First-principles data

crystal  symmetry  case  functional  remark  result
Nb4W3 (010) surface  Cm, no. 8  4.8 Å film  r2SCAN  -  average distance from each atom to its closest neighbor 2.587 angstrom; z_max − z_min of the slab's atomic positions 3.151 angstrom; minimum atomic pair distance r_min 2.447 angstrom
PdSe6WZr  Cm, no. 8  two-dimensional structure, 1 layer  r2SCAN+SOC  doubtful  WF 5.60 eV
Ca2Pt4Ga3Al  P-4m2  neutral Pt vacancy (site 2 of 3), 30-atom cell  HISS  -  DOS within ~0.4 eV of EF 0.356 states/eV per atom
Mg5Ni (110) surface  P4/mmm, no. 123  4.4 Å film  HSE06  -  calculated energy gap 0.00 eV
TiNbMoZn  P4mm  -  SevenNet-l3i5 (machine-learned potential)  without LO-TO splitting  top zone-centre optical mode 206 cm⁻¹
Sc3Zn2Ga  P4/mmm  (110) surface, 4.7 Å film  PBEsol  -  WF 3.72 eV
BrF4K  I4/mcm, no. 140  Cs at the K position, 1 in 4  r2SCAN50  -  calculated largest Eg near the Fermi energy 8.621 eV; calculated energy of the lowest unoccupied state relative to the highest occupied state 8.621 eV
Se  Pm-3m, no. 221  substitutional P atom, 1 in 32  r2SCAN  -  DOS within ~0.4 eV of EF 0.514 states/eV per atom